Computed values

At the r2SCAN meta-GGA level, Ga (gallium) (Immm, No. 71) shows a net magnetization of 0.0 Bohr magnetons per atom.

According to r2SCAN+rVV10, Fr4Sr3CaBi4 (P-42m, No. 111) has a bulk modulus B_0 of 16 GPa.

At the r2SCAN+rVV10 level, Ge3C3Sb2 (P3m1, No. 156) shows a theoretical density of 4.79 g/cm3, an energy above the convex hull of competing phases of 76 meV/atom, a cohesive energy of 5.04 eV/atom and a Fermi-level density of states of 0.05 per eV per atom.

At the r2SCAN meta-GGA level, Sr4TaP (P21/m, No. 11) shows a computed E_gap of 0.0 eV.

At the r2SCAN+rVV10 level, Cu2MnV3S8 (R3m) shows an enthalpy of formation of -1.0 eV/atom.

According to r2SCAN+U, Cu2GeSiO6 (Pmma, No. 51) has a shear modulus G of 29 GPa and an E-modulus of 73 GPa.

According to r2SCAN meta-GGA, ZnTa2O5 (I41/amd, No. 141) has a computed E_gap of 0.0 eV.

At the r2SCAN meta-GGA level, BaSO4 (barium sulfate) (P42/mcm, No. 132) shows a theoretical density of 3.81 g/cm3, an energy above the convex hull of competing phases of 194 meV/atom and a cohesive energy of 4.96 eV/atom. Experiment gives BaSO4 (Pnma) a cohesive energy of 2929 kJ/mol, or 5.06 eV per atom (298 K, enthalpy of atomisation at 298.15 K). Experiment gives BaSO4 (barite, Pnma) a density of 4.45 g/cm³ (298 K).

At the r2SCAN+rVV10 level, Mg3NiSb (Pbam) shows a cell volume per atom of 20 A^3/atom.

At the r2SCAN meta-GGA level, the (111) surface of MnCoAl2 (I4/mmm) shows a specific surface energy of 1.9 J/m^2.

At the r2SCAN+U+rVV10 level, CuFeIn2O5 (P-6m2, No. 187) shows a net magnetization of 0.0 Bohr magnetons per atom.

According to r2SCAN meta-GGA, Sr5Ga3TiTa3O18 (P3, No. 143) has an enthalpy of formation of -3.0 eV/atom.

At the r2SCAN meta-GGA level, K2MgNbTe4 (I-42m, No. 121) shows a maximum on-site magnetic moment of 0.77 μB, a μ_0M of 0.04 T, an absolute DOS spin polarization at E_F of 100 % and an energy of the lowest non-ferromagnetic order relative to the ferromagnetic state of 7.6 meV per magnetic atom.

At the r2SCAN+rVV10 level, Tl2Sn2S3 (C2/c, No. 15) shows a shear modulus G of 11 GPa and an E-modulus of 29 GPa.

At the r2SCAN+U+rVV10 level, CrSi4O11 (P21, No. 4) shows a cell volume per atom of 16 A^3/atom.

At the r2SCAN meta-GGA level, Ta19Ir18Cu3 (P4/nmm, No. 129) shows a shear modulus G of 108 GPa and an E-modulus of 288 GPa.